interstitial O near the interfaces of the HfO2/SiO2 stack on Si(001), 6.5 Å into the Si from interface 1, the upper (001) face of Si against SiO2, bonded to 2 Si at charge 0, Fermi level at the VBM of Si, against O2 molecules by HISS (remark: one site in one model; not converged with the cell's size; not checked against measurements) -> formation energy of the 0 charge state -3.00 eV
α-quartz SiO2 in P3221, interstitial O next to interstitial O, charge +1, C1 but nearly C2 symmetry by HSE06 at r²SCAN's lattice -> O–O bond length at the defect 1.139 Å
interstitial O in amorphous In-Ga oxide (In:Ga = 2:1), at a site where it rests at charge 0 as a peroxide ion, with O bonded to Ga at 1.98 Å, In at 2.30 Å, In at 2.32 Å, and O bonded to Ga at 2.13 Å, In at 2.13 Å by hybrid DFT (HSE06) (remark: a learned potential made the glass; not checked against measurements, and a related check on crystals missed; the RPA puts such levels lower in energy; one site in one model) -> (2-/0) CTL below the CBM 0.88 eV
clean Cu(111), O atom (in O3Ru; bonded to Ru) of the adsorbed product of the step RuO4 → RuO3* + O*, θ = 1.14 nm⁻² by RPBE ΔSCF on r²SCAN+rVV10 geometries (remark: its lab check passed, but had no case like this; the product may have lower forms) -> BE(O 1s) relative to the Fermi edge with single-line experimental calibration 529.53 eV
Al adatom on freestanding 1H-MoS2 (monolayer, ε = 4% biaxial tension) with one S vacancy on each side, nearest to each other, where the adatom comes to rest by r²SCAN+rVV10 (remark: this method missed its lab check) -> atom-to-midplane distance of the sheet 1.41 Å
monoclinic HfO2 in P21/c, hafnium-site calcium (CaHf), N↑ − N↓ equivalent to 1 μB at q = -1 and 0 μB at q = -2 by HSE06 + one-dimensional multiphonon theory (remark: one charge is never the lowest (negative U); the host also self-traps holes; from an extrapolated curve; near or past the s-wave limit, so it only shows fast capture; such values missed their lab check badly, and real capture can be far faster) -> direct nonradiative multiphonon hole capture cross section at T = 300 K, initial charge state -2 4.1e-12 cm², direct nonradiative multiphonon hole capture cross section at T = 150 K, initial charge state -2 9.2e-12 cm², direct nonradiative multiphonon hole capture cross section at T = 450 K, initial charge state -2 2.4e-12 cm², hole capture coefficient C_p at 300 K by direct multiphonon capture, initial charge state -2 2.7e-05 cm³/s, thermal activation energy of σ_p near 300 K, hole capture by the defect in charge state -2 -0.03 eV
Ir in Fm-3m, stretched along [211], otherwise unconstrained by DFT (r2SCAN) -> lowest phonon frequency at 5% tensile strain (small-supercell wavevectors, translational modes excluded, negative if imaginary) 1.90 THz
Nb in Im-3m, N migration by the interstitial mechanism, under 1 bar each of NH3 and H2, as if the solution stayed dilute and no compound formed by RPBE + harmonic transition-state theory on rescaled r²SCAN geometries and vibrations (remark: the same calculation in r2SCAN missed its lab check on diffusivities; beyond the dilute limit, so only a formal value) -> log₁₀[Φ/(atoms m⁻¹ s⁻¹)] at 100 °C 27.4, log₁₀[Φ/(atoms m⁻¹ s⁻¹)] at 400 °C 25.8, log₁₀[Φ/(atoms m⁻¹ s⁻¹)] at 800 °C 25.3
clean TiN(100), reaction HfCl4 → HfCl4* (between the inhibitors) at a full inhibitor layer of ethanol (bound by EtOH → C2H5O* + ½ H2; 6.7 per nm²), less one molecule per cell,, surface cell area 1.78 nm² by rev-vdW-DF2//r²SCAN+rVV10 (remark: not checked against measurements) -> ΔE, separated reactants → adsorbed products -1.35 eV
Ta2AlC in P63/mmc, neutral aluminum monovacancy (VAl) by PBEsol on r²SCAN geometries (remark: not checked against measurements) -> E_form vs. elemental bulk Al 3.01 eV
gaseous Bi(SiH3), name: (silyl)bismuth by ωB97X-D3(BJ) -> zero-point energy E_ZP 0.664 eV, lowest harmonic frequency 309 1/cm, harmonic wavenumber of the highest-frequency mode 2233 1/cm
Zn on Mo's site in free-standing monolayer 2H-MoS2 by hybrid DFT (HSE06) (remark: the spin is unsure; may be a broken-symmetry spin state; such sites, shapes and spins missed their lab check) -> net spin polarization N_↑ − N_↓ in the -2 charge state 0.0 Bohr magnetons
the reaction Al(Me-amd)(C2H5)* → Al(Me-amd)* + C2H5* on Al-terminated RuAl(100), Me-amd: N,N'-dimethylacetamidinate by RPBE//rev-vdW-DF2 (remark: this method puts whole depositions too far uphill) -> surface reaction energy ΔE, each adsorbate in its own cell 0.37 eV
amorphous form of Ga2O3, Ga atom (neighbours O at 1.85, 1.88, 1.91, 1.97 and 2.02 Å; nearest metal Ga at 2.84 Å; 5.26 Å from the defect) at an O vacancy (charge +1; the missing O was bonded to 3 Ga; nearest metals Ga at 1.8 Å, Ga at 2.1 Å, Ga at 3.0 Å, Ga at 3.2 Å and Ga at 3.3 Å) by LAK on r²SCAN geometries (remark: a learned potential made the glass; this form is never the stable one in HSE06) -> N_s↑ − N_s↓ in the atom's PAW sphere 0.001 electrons, p-orbital spin population in the atom's PAW sphere 0.002 electrons, atomic d spin population ρ_d within the PAW radius 0.001 electrons
the gas-phase dissociative electron attachment e⁻ + TaOCl3 → TaCl3 + O⁻ by B2GP-PLYP-D3(BJ)//ωB97X-D3(BJ) (remark: not checked against measurements; a ground state's spin is unsure) -> 0 K thermochemical threshold energy 6.95 eV
Nb substituting for Mo adjacent to V_Se in free-standing monolayer 2H-MoSe2 by hybrid DFT (HSE06) (remark: not checked against measurements) -> binding energy E_b (neutral pair from neutral constituents, energy cost of separating the pair) 0.21 eV
Cu dissolved interstitially in a-SiCN:H with 21% H, ensemble mean over amorphous models, lowest-energy site in each by PBEsol on r²SCAN geometries (remark: not checked against measurements; the glass is a bond-switching model; charge or spin leaves the guest in some cells; the guest binds to a flaw of the glass in some cells) -> (0/+) CTL above the VBM 1.13 eV
amorphous multicomponent oxide with In, Ga and Zn cations in a mole ratio of 1:1:2, Ga atom (neighbours O at 1.80, 1.83 and 1.87 Å; nearest metal Zn at 2.75 Å; 1.88 Å from the defect) with the most spin in its sphere at an O vacancy (charge +1; the missing O was bonded to 1 In, 1 Ga and 2 Zn; nearest metals Zn at 1.8 Å, Ga at 1.9 Å, In at 2.2 Å, Zn at 2.4 Å and In at 3.4 Å) by HSE06 on r²SCAN geometries (remark: a learned potential made the glass; it may ionize in a larger cell; this form is never the stable one in HSE06) -> N_s↑ − N_s↓ in the atom's PAW sphere 0.051 electrons, p-orbital spin population in the atom's PAW sphere 0.076 electrons, atomic d spin population ρ_d within the PAW radius 0.015 electrons
amorphous In-Zn-O with In:Zn = 1:5, O atom (bonded to 1 In and 3 Zn; 3.17 Å from the defect) at interstitial H (charge -1; as H on metal; nearest metals Zn at 1.7 Å, Zn at 1.7 Å, In at 2.7 Å, In at 3.0 Å and Zn at 3.0 Å) by LAK on r²SCAN geometries (remark: such values missed their lab check; a learned potential made the glass; usually not the lowest form at this charge) -> oxygen-17 quadrupolar coupling C_Q -0.47 MHz
BH2N(CH3)2 adsorbate on Mo(110) by detailed balance with unit sticking on r²SCAN+rVV10//rev-vdW-DF2 (remark: the same calculation in rev-vdW-DF2 missed its lab check on binding energies) -> desorption rate constant at 200 °C, log10(k/s⁻¹) -11.3, desorption rate constant at 300 °C, log10(k/s⁻¹) -6.2, desorption rate constant at 400 °C, log10(k/s⁻¹) -2.6
O2 dissociation (O2* → 2 O*) on Rh(111) with 2.0 preadsorbed CH2CHCH2 per nm², supercell area of 1.01 nm² by rev-vdW-DF2 (remark: this method missed its lab check on clean surfaces' barriers) -> activation energy from the adsorbed reactant 0.06 eV, reverse activation barrier from the separately adsorbed products 2.73 eV
diamond cubic Si in Fd-3m, Al on Si's site next to interstitial Li, in its lowest form at each charge by hybrid DFT (HSE06) -> lowest eigenvalue of the elastic dipole tensor in charge state 0 (positive for lattice expansion) 5.9 eV, middle principal value of the elastic dipole tensor P_ij at q = 0 (positive = expands the crystal) 5.9 eV, largest principal value of the elastic dipole tensor in charge state 0 (positive for lattice expansion) 7.7 eV
the gas-phase dissociation HfCp2(OH)⁺ → HfCp(OH) + Cp⁺ by ωB97M-V//ωB97X-D3(BJ) (remark: not checked against measurements; spin-contaminated) -> ΔE of dissociation at 0 K 7.18 eV
yttrium-doped HfO2 in the polar Pca2_1 phase, Y on 6.25% of cation sites with compensating V_O on 1.56% of O sites, biaxially strained (0%) (111) film, one Hf30Y2O63 special quasi-random supercell, monodomain state, direction 1 the long axis and direction 3 the polar axis, with P measured from fluorite by r²SCAN+rVV10 -> clamped-ion piezoelectric coefficient e33 0.58 C m⁻², internal-strain term of e33 -1.86 C m⁻², clamped-ion elastic constant C33 443 GPa
Cl on O's site in amorphous In-Ga-Zn oxide (In:Ga:Zn = 3:2:1), Fermi level at the conduction band minimum, against ½Cl2 and ½O2 by HSE06 (relaxed in HSE06) (remark: a learned potential made the glass; not checked against measurements) -> SD of E_form over sites (charge state +1) 0.63 eV
a-InGaZnO4 (cooling rate 270 K/ps), Zn atom (neighbours O at 1.86, 1.88 and 1.89 Å; nearest metal Zn at 3.09 Å; 2.22 Å from the defect) at an O vacancy (charge +2; the missing O was bonded to 1 Ga and 2 Zn; nearest metals Zn at 2.2 Å, Zn at 2.4 Å, Ga at 2.5 Å, Ga at 2.7 Å and Ga at 2.7 Å) by DFT (r2SCAN) (remark: not checked against measurements; a learned potential made the glass; includes a lasting rearrangement of the glass; without the cell's charged background, about 0.2 eV higher per unit of positive charge; with the core hole its sign may differ) -> initial-state Zn 1s core-level binding energy shift relative to the Zn average in the defect-free film 0.50 eV, Zn 1s BE shift (initial state only, same atom, defective minus pristine) 1.03 eV
bare (0001) surface of α-Al2O3, O atom (bonded to C and Ti) of intact adsorbed Ti(OiPr)4, θ = 0.73 nm⁻² by r²SCAN ΔSCF on r²SCAN+rVV10 geometries (remark: not checked against measurements) -> core-level O 1s binding-energy shift (relative to O bonded to C and Ti in gaseous Ti(OiPr)4) -0.32 eV, initial-state part of the O 1s shift (relative to O bonded to C and Ti in gaseous Ti(OiPr)4) 0.85 eV, final-state (screening) part of the O 1s shift (relative to O bonded to C and Ti in gaseous Ti(OiPr)4) -1.17 eV
amorphous multicomponent oxide with In, Ga and Zn cations in a mole ratio of 2:1:1, O atom (bonded to 2 In and 2 Zn; 3.11 Å from the defect) at interstitial H (charge -1; as H on metal; nearest metals Ga at 1.6 Å, Zn at 2.4 Å, In at 2.7 Å, In at 3.3 Å and In at 3.3 Å) by HSE06 on r²SCAN geometries (remark: such values missed their lab check; a learned potential made the glass; usually not the lowest form at this charge; the sign means little, as η is near 1) -> oxygen-17 quadrupolar coupling C_Q -2.02 MHz
gas-phase reaction La(OSiMe3)3 → La(OSiMe3)2 + OSiMe3 by PBE0-D3(BJ) -> La-O bond length to the leaving ligand in the reactant 2.152 Å, total Wiberg-Mayer bond index to the leaving ligand 0.97, compliance-based force constant of the bond that breaks 215 N/m, net charge on the dissociating ligand in the undissociated reactant from Bader analysis -0.72 e, electronic bond dissociation energy without fragment relaxation 535 kJ mol⁻¹
Mg/Nb co-substituted GaN in the layered hexagonal phase, kept flat, with cation-site fractions of 8.33% and 4.17%, respectively, fully relaxed, single Ga42Mg4Nb2N48 SQS by DFT (LDA) (remark: not checked against measurements) -> total energy difference with respect to the wurtzite phase 381.3 meV per formula unit
nitrogen–molybdenum neutral-atom pair in isolation, CM-frame energies, classical scattering off the repulsive wall of the lowest electronic state found by scalar-relativistic LDA (remark: not checked against measurements) -> σ_m at 100 eV 2.40 Å², σ_m at 300 eV 1.50 Å², σ_m at 1000 eV 0.737 Å², σ_m at 3000 eV 0.328 Å²
Sr-doped tetragonal (P42/nmc) HfO2 with Sr on 9.38% of cation sites and compensating vacancies on 4.69% of O sites, fully relaxed, single Hf29Sr3O61 SQS by r²SCAN+rVV10 (remark: not checked against measurements; the tetragonal cell is distorted, and is tetragonal only on average) -> VRH bulk modulus 210 GPa, G_VRH 81 GPa